DFT results

crystal, symmetry, system, theory, remark, result
half-Heusler HfPtGe, -, -, HSE06@PBE, -, theoretical Eg 1.39 eV
NaBiO2, C2/c, "(001) surface, 9.6 Å film", DFT (PBEsol), doubtful: it includes the strain energy of another functional's geometry, surface energy σ 0.44 J/m^2
VNiSi, F-43m, "neutral V-on-Ni antisite, 24-atom cell", WC, doubtful, D(E) averaged from about 0.4 eV below to about 0.4 eV above EF 0.702 states/eV per atom; electron spin polarization in an energy window around EF 44.38 %
AuCuSb2, -, "(10-10)-oriented film, ~11 Å thick, outermost Sb replaced by Ag", PBE+D3, -, work function 4.47 eV